Simulation summary

## orthorhombic Ta$_4$NbMo$_3$ (space group Pmmm), neutral antisite Mo on the Ta sublattice ($\mathrm{Mo_{Ta}}$) (next to 4 Mo and 4 Nb), 32-atom cell, from the pure elements
GGA-PBEsol results
energy of formation: -0.18 eV

## Rh2InSi (space group P4/mmm), neutral Si-on-In antisite, 32-atom cell, from the pure elements
AM05 results
remark: doubtful: it includes the strain energy of another functional's geometry
energy of formation: 0.71 eV

## tetragonal Ru$_3$IrCu$_2$Al$_6$ (space group P4/mmm), neutral interstitial O atom ($\mathrm{O_{i}}$), 48-atom cell, from the pure elements
vdW-DF-cx results
remark: doubtful: it includes the strain energy of another functional's geometry
energy of formation: -2.21 eV

## orthorhombic La$_2$RuN$_3$ (space group Immm), neutral vacant La site ($\mathrm{Vac_{La}}$), 30-atom cell, from the pure elements
r²SCAN+SOC results
remark: doubtful: it includes the strain energy of another functional's geometry
energy of formation: 7.19 eV

## Ti2Ir2In (space group P4/mbm), neutral Ti vacancy, 30-atom cell, from the pure elements
PET-OMat-S (machine-learned potential) results
energy of formation: 3.29 eV

## monoclinic K$_2$AgVS$_4$ (space group C2/c), neutral antisite K on the Ag sublattice ($\mathrm{K_{Ag}}$), 32-atom cell, from the pure elements
PET-OMAD-S (machine-learned potential) results
energy of formation: -0.84 eV

## rhombohedral Ta$_3$TiVC$_5$ (space group R3m), neutral vacant Ta site ($\mathrm{Va_{Ta}}$) (site 2 of 3), 40-atom cell, from the pure elements
GGA-PBEsol results
energy of formation: 6.08 eV

## monoclinic Hf$_6$ZrC$_3$N$_4$ (space group C2/m), neutral C self-interstitial ($\mathrm{C_{i}}$), 42-atom cell, from the pure elements
mBEEF results
remark: doubtful: it includes the strain energy of another functional's geometry
energy of formation: 4.39 eV

## monoclinic CoCuAl (space group P2$_1$/m), neutral vacant Co site ($\mathrm{Vac_{Co}}$), 24-atom cell, from the pure elements
AM05 results
remark: doubtful: it includes the strain energy of another functional's geometry
energy of formation: 1.23 eV

## Pb3Bi2S6 (space group P-1), neutral S vacancy (site 1 of 7), 44-atom cell, from the pure elements
r²SCAN+rVV10+SOC results
remark: doubtful: it includes the strain energy of another functional's geometry
energy of formation: 2.23 eV

## tetragonal Zr$_3$Mn$_2$Au (space group P4/mmm), neutral vacant Zr site ($\mathrm{Vac_{Zr}}$) (14-fold site), 24-atom cell, from the pure elements
GGA-PBEsol results
remark: doubtful: the cells may be in different spin or electronic states, so their differences needn't come from the stated change
energy of formation: 4.57 eV

## tetragonal FrK$_2$NbO$_4$ (space group I-42m), neutral Fr self-interstitial ($\mathrm{Fr_{i}}$), 32-atom cell, from the pure elements
r²SCAN results
energy of formation: 3.47 eV

## monoclinic YSc$_3$Al$_2$N$_6$ (space group P2/m), neutral vacant Al site ($\mathrm{Vac_{Al}}$), 24-atom cell, from the pure elements
GGA-PBEsol results
remark: doubtful: a reported test of magnetic order or of stability may not show what is said of it
energy of formation: 6.85 eV

## tetragonal Nb$_3$Ru$_7$Ir$_2$ (space group P-4m2), neutral vacant Ru site ($\mathrm{Vac_{Ru}}$) (site 4 of 4), 48-atom cell, from the pure elements
HSE results
remark: doubtful: it includes the strain energy of another functional's geometry
energy of formation: 2.67 eV

## rhombohedral BaCaSbBr (space group R-3m), neutral vacant Br site ($\mathrm{Vac_{Br}}$), 32-atom cell, from the pure elements
HSE results
remark: doubtful: it includes the strain energy of another functional's geometry
energy of formation: 4.18 eV

## monoclinic Ni$_8$Cu$_3$ (space group C2/m), neutral vacant Cu site ($\mathrm{Vac_{Cu}}$) (next to 2 Cu and 10 Ni), 33-atom cell, Ni-rich
PET-OMat-S (machine-learned potential) results
energy of formation: 1.62 eV